Computed values

[PBE+D3] ordered Na0.8Li0.2F [R-3m] (remark: doubtful: it includes the strain energy of another functional's geometry): E_f = -2.82 eV/atom
[PBE] VMoSe5 [I4mm]: E_f = -0.04 eV/atom
[LDA] Y2ZnP2Br2 [R3m]: E_f = -1.26 eV/atom
[rSCAN] Ge2InSbTe5 [Cm] (remark: doubtful: it includes the strain energy of another functional's geometry): E_f = -0.12 eV/atom
[revPBE+D3(BJ)] zinc-blende gallium monoarsenide [F-43m]: E_f = -0.28 eV/atom [measured: formation enthalpy -71 kJ/mol (298 K)]
[MACE-MPA-0 (machine-learned potential)] CaCo2PAs [I4mm] (remark: doubtful: it relaxed to a cell whose proportions differ from the given one's by over 8%): E_f = -0.74 eV/atom
[MACE-MPA-0+D3(BJ) (machine-learned potential)] ordered Ga0.8Al0.2As [I-4m2]: E_f = -0.34 eV/atom
[PBEsol] ordered K0.5Na0.5Br [P-3m1]: E_f = -1.74 eV/atom
[PET-OMAD-S (machine-learned potential)] Sn2ZrSe6, two-dimensional (2D) nanosheet: E_f = -0.63 eV/atom
[PBE+D3] Pb2CGe [P-4m2] (remark: doubtful: it includes the strain energy of another functional's geometry): E_f = 1.00 eV/atom
[LDA] Hg7S6Se [Imm2]: E_f = -0.26 eV/atom
[MACE-MPA-0 (machine-learned potential)] Li2Mg4CoAu [R-3m]: E_f = -0.19 eV/atom
[PET-OMAD-S (machine-learned potential)] Zr5SiN8 [F-43m]: E_f = -1.49 eV/atom
[MACE-MPA-0 (machine-learned potential)] ScCuTi2O6 [I-42m]: E_f = -2.66 eV/atom
[MACE-MPA-0 (machine-learned potential)] Pb2ZrHfO6 [I4mm]: E_f = -2.65 eV/atom
[PBE] PbSi3C2Ge2 [P3m1]: E_f = 0.22 eV/atom